compound, symmetry, case, theory, result
K2O6IBr, Cm, -, PBEsol, calculated density 3.751 g/cm³; lattice parameter a 6.343 Å; lattice parameter b 6.047 Å; cell length c 8.815 Å; β (conventional cell) 93.92 °; avg. NN distance at the K site (12 neighbors) 3.143 Å
YbNiSb, F-43m, +1.2% biaxial strain in the (001) plane, PBEsol, calculated density 9.384 g/cm³; average distance from each atom to its closest neighbor 2.729 Å; min. Ni–1NN distance 2.729 Å; maximum first-shell bond length around nickel 2.729 Å; strain along the (001) plane normal -0.468 %
RuNbO4, I-4m2, -, PBEsol, calculated density 6.080 g/cm³; average distance from each atom to its closest neighbor 1.991 Å; lattice parameter a 3.967 Å; cell length c 8.956 Å; avg. NN distance at the Ru site (6 neighbors) 2.029 Å
PtRu3GeSi3, Pm, -, PBEsol, calculated density 9.773 g/cm³; average distance from each atom to its closest neighbor 2.431 Å; lattice parameter a 5.732 Å; lattice parameter b 3.042 Å; cell length c 6.385 Å; β (conventional cell) 90.72 °